First-principles data

crystal & symmetry & method & result \\
\hline
Ag2In2SeSTe2 & #5 & HSE06 & average bond length from Se to its 4 closest atoms 2.682 Å; average bond length from S to its 4 closest atoms 2.552 Å \\
Hg3STeSe & #4 & r2SCAN & average bond length from Se to its 4 closest atoms 2.688 Å; average bond length from Te to its 4 closest atoms 2.832 Å \\
Cd$_{5}$ZnSe$_{3}$STe$_{2}$ & Cm & HSE06 & average bond length from Se to its 4 closest atoms 2.655 Å; average bond length from S to its 4 closest atoms 2.581 Å \\
Cu$_{4}$Si$_{2}$S$_{4}$TeSe & Cm & HSE06 & average bond length from Se to its 4 closest atoms 2.478 Å; average bond length from Te to its 4 closest atoms 2.575 Å \\
Hg$_{3}$Zn$_{3}$Se$_{2}$S$_{2}$Te$_{2}$ & Cm & r2SCAN & average bond length from Se to its 4 closest atoms 2.614 Å; average bond length from S to its 4 closest atoms 2.498 Å \\
CuAlSSe & Cc & r2SCAN & average bond length from Se to its 4 closest atoms 2.416 Å \\
PbCd3Se2S2 & C2 & r2SCAN & average bond length from Se to its 4 closest atoms 2.735 Å; average bond length from S to its 4 closest atoms 2.624 Å \\
Fr$_{2}$Li$_{2}$Hg$_{2}$Te$_{3}$Se & C2 & r2SCAN & average bond length from Se to its 4 closest atoms 2.703 Å; average bond length from Te to its 4 closest atoms 2.883 Å \\